monoclinic ZrO2 [P21/c], -1.6% biaxial strain in the (010) plane
functional: PBEsol
largest Zr–ligand distance in the first coordination shell: 2.234 Å
strain perpendicular to the (010) plane: 1.203 %

ordered Hf$_{0.5}$Zr$_{0.5}$O$_{2}$ [Pc], ε$_{biax}$ = +0.8% in the (001) plane
functional: r2SCAN
largest Zr–ligand distance in the first coordination shell: 2.270 Å
strain perpendicular to the (001) plane: -0.536 %

ordered Hf$_{0.25}$Zr$_{0.75}$N [Cmmm], ε$_{biax}$ = +1.6% in the (010) plane
functional: PBE
largest Zr–ligand distance in the first coordination shell: 2.367 Å
strain perpendicular to the (010) plane: -0.610 %

ordered Hf$_{0.5}$Zr$_{0.25}$Ti$_{0.25}$O$_{2}$ [P-4m2], +2.4% (001) biaxial strain, out-of-plane dimension fixed
functional: LDA
remark: doubtful
largest Zr–ligand distance in the first coordination shell: 2.160 Å

CuZr [Cm], ε$_{biax}$ = +0.75% in the (001) plane
functional: PBE
largest Zr–ligand distance in the first coordination shell: 3.339 Å
strain perpendicular to the (001) plane: -0.932 %

NaLaZr$_{2}$O$_{6}$ [Imm2], -1% [010] uniaxial strain
functional: PBEsol
largest Zr–ligand distance in the first coordination shell: 2.109 Å
average Poisson strain: 0.204 %

ordered ZrBr$_{1.5}$Cl$_{2.5}$ [P1]
functional: PBE+D3(BJ)
largest Zr–ligand distance in the first coordination shell: 2.821 Å

ZrTi2N3 [Immm]
functional: r2SCAN
largest Zr–ligand distance in the first coordination shell: 2.237 Å

Hf5Zr5Pt6 [Amm2], +1% biaxial strain in the (001) plane
functional: r2SCAN
largest Zr–ligand distance in the first coordination shell: 3.459 Å
strain perpendicular to the (001) plane: -0.913 %

ZrGe3O8 [C222], -3% biaxial strain in the (100) plane
functional: PBEsol
largest Zr–ligand distance in the first coordination shell: 2.063 Å
strain perpendicular to the (100) plane: 3.146 %

ZrTiH2 [Pmmm]
functional: PBEsol
largest Zr–ligand distance in the first coordination shell: 2.013 Å

Zr3TiN4 [Pmmm]
functional: PBE
largest Zr–ligand distance in the first coordination shell: 2.308 Å

ordered Hf$_{0.875}$Zr$_{0.125}$C [C2/m], at 2.5 GPa
functional: PBE
largest Zr–ligand distance in the first coordination shell: 2.332 Å
dilatation ΔV/V: -1.024 %

ZrTiSi2 [Pmn21], -1% biaxial strain in the (010) plane
functional: PBE
largest Zr–ligand distance in the first coordination shell: 2.954 Å
strain perpendicular to the (010) plane: 0.875 %

ordered Zr$_{0.25}$Ti$_{0.75}$O$_{2}$ [C222], ε$_{biax}$ = +1.5% in the (010) plane
functional: PBE
largest Zr–ligand distance in the first coordination shell: 2.114 Å
strain perpendicular to the (010) plane: -2.010 %

ordered Hf$_{0.5}$Zr$_{1.5}$CN [Cm], ε$_{biax}$ = -0.75% in the (100) plane
functional: PBE
largest Zr–ligand distance in the first coordination shell: 2.347 Å
strain perpendicular to the (100) plane: 0.451 %

Hf$_{2}$ZrSi$_{3}$N$_{8}$ [P1], ε$_{biax}$ = -1% in the (010) plane
functional: PBEsol
largest Zr–ligand distance in the first coordination shell: 2.212 Å
strain perpendicular to the (010) plane: 0.719 %

Zr3HfO8 [Amm2], -1% uniaxial strain along [100]
functional: PBE
largest Zr–ligand distance in the first coordination shell: 2.085 Å
average Poisson strain: 0.357 %

ordered Hf$_{0.5}$Zr$_{0.5}$SeTe [Pm], +1% [010] uniaxial strain
functional: PBE+D3(BJ)
largest Zr–ligand distance in the first coordination shell: 2.904 Å
average Poisson strain: -0.179 %

ZrTi5N4O6 [Cm], +1% biaxial strain in the (001) plane
functional: PBE
largest Zr–ligand distance in the first coordination shell: 2.260 Å
strain perpendicular to the (001) plane: -0.614 %

Hf$_{2}$ZrRuN$_{4}$ [Pmmm], ε$_{biax}$ = +1.6% in the (001) plane
functional: r2SCAN
largest Zr–ligand distance in the first coordination shell: 2.304 Å
strain perpendicular to the (001) plane: -1.196 %

ordered Zr$_{0.5}$Ti$_{0.5}$GeSi [P2], ε$_{biax}$ = -1% in the (001) plane
functional: r2SCAN
largest Zr–ligand distance in the first coordination shell: 3.354 Å
strain perpendicular to the (001) plane: 0.394 %

ordered Zr$_{0.25}$Ti$_{0.75}$N [Cmmm], +1% [100] uniaxial strain
functional: r2SCAN
largest Zr–ligand distance in the first coordination shell: 2.248 Å
average Poisson strain: -0.235 %

ordered SrZr$_{0.5}$Ti$_{0.5}$O$_{3}$ [Amm2]
functional: PBEsol
largest Zr–ligand distance in the first coordination shell: 2.085 Å